DFT results

reaction chd* → cyclo[CH2CHCHCHCHCH]* + H* on Al/Ru-terminated RuAl(110), chd: 1,3-cyclohexadiene by optB88-vdW//rev-vdW-DF2 (remark: the same calculation in rev-vdW-DF2 missed its lab check) -> activation energy from the adsorbed reactant 0.29 eV, transition-state energy referenced to the vapour-phase reactant -1.71 eV
NH2-decorated Si dangling bond with three Si back-bonds near the Si2N2O/Si(001) interface, 1.0 Å deep in Si, measured from interface 2 by HISS (remark: one site in one model; the site was built around H, so may be tight; a lower structure may be missing; the passivant also bonds to other atoms; its depth differs with its charge; not checked against measurements) -> ΔE_pass vs. N2 and H2 molecules, Fermi level at the Si midgap (exothermic < 0) -1.80 eV, ΔE_pass (from NH3, 1/2 H2 released, EF at Si midgap, negative if exothermic) -0.58 eV
SiHCl3(ads) → SiHCl2(ads) + Cl(ads) on TiSi2(111) (C54 phase, Si termination, Si precoverage 8.8 nm⁻²), 1.36 nm² surface supercell by rev-vdW-DF2 (remark: this method missed its lab check on clean surfaces' barriers; it binds differently on the clean surface) -> transition-state destabilisation relative to the clean surface, both energies referenced to the gas (positive = less stable) 0.21 eV
B1 magnesium oxide, F–B complex (F_O–B_Mg), charge -1, C1 but nearly Cs symmetry, atom: the defect's B, with 1 O and 3 Mg as neighbours by r2SCAN meta-GGA -> on-site IFC along the stiffest principal axis (rest of the lattice fixed) 23.9 eV/Å², second-largest eigenvalue of the single-atom Hessian (all other atoms frozen) 9.05 eV/Å², on-site IFC (softest axis, other atoms fixed) 7.37 eV/Å²